DFT results

Q: What does r2SCAN give for tetragonal barium manganese sulfide Ba3Mn2S6 (space group I4/mmm, tetragonal) (↑↓↑↓ spin stacking of (110) planes)?
A: The net magnetic moment is 0.00 μB/atom.

Task: estimate the PET-OMat-S+D3(BJ) (machine-learned potential) result for monoclinic In3AlN3As (space group Pm, monoclinic) (-2.4% biaxial strain parallel to (100)).
Answer: volume 16.4 Å³/atom

Task: estimate the GFN1-xTB (tight binding) result for WMo3S6Se2 (space group Imm2) (at 1 GPa) (remark: doubtful: it relaxed to a cell whose proportions differ from the given one's by over 8%).
Answer: volume 17.7 Å³/atom

Q: What does HSE06 give for Zn2CdBe4STe6 (space group Cm)?
A: The calculated smallest direct gap is 2.530 eV.

Task: estimate the MACE-MPA-0 (machine-learned potential) result for tetragonal Au-Al compound AuAl8 (space group I4/mmm, tetragonal) (+0.75% biaxial strain parallel to (100)).
Answer: energy relative to the unstrained cell 0.481 meV/atom and mean in-plane stress, positive in tension 0.646 GPa

Q: What does r2SCAN give for tetragonal TiRh?
A: The lattice constant a is 2.939 Å, the lattice constant c is 3.410 Å, the density is 8.502 g/cm³ and the mean distance to the nearest neighbour is 2.688 Å.
Experimentally, it has a = 2.95, c = 3.36 Å (tetragonally distorted CsCl type). Experimentally, TiRh (phase not stated) has a density of 8.31 g/cm³.

Q: What does HSE03 give for Cu2Ag7 (space group P-31m)?
A: The volume is 16.6 Å³/atom.

Q: What does PBEsol+DMFT give for rock-salt VN (space group Fm-3m) (at 4 GPa)?
A: The largest lasting moment of a d shell in the paramagnet is 0.385 μB, the largest instantaneous moment of a d shell is 1.769 μB and the mass enhancement of the quasiparticles is 1.539.